First-principles data

Calculations on a (11-20)-oriented trigonal Pt2Ga2Al surface (space group #164) (12.7 Å slab) with HSE12 yield a work function of 4.85 eV.
Calculations on a (110) film of HfIrSn (~9 Å thick, outermost Ir replaced by Ru) with HISS+SOC (remark: doubtful: this k-mesh is coarse for a metal) yield a work function of 3.92 eV.